DFT results

* TiCp(NMe2)3 adsorbed on bare Cu(111), coverage 0.67 per nm², intact: r2SCAN+rVV10 shortest H_ads–Cu_surf bond distance 2.18 Å, largest-magnitude change in Ti-C bond length on adsorption (signed) -0.052 Å, largest-magnitude change in Ti-N bond length on adsorption (signed) 0.041 Å, largest-magnitude change in C-H bond length on adsorption (signed) 0.015 Å